We ran revPBE on CrP4 (C2/c) (remark: in its own antiferromagnetic order) and found that its magnetic moment is 0.0 μ_B/atom.
We ran r2SCAN+rVV10 on hexagonal Ce3Al (P63/mmc, no. 194) (remark: in its own antiferromagnetic order) and found that its magnetic moment is 0.0 μ_B/atom.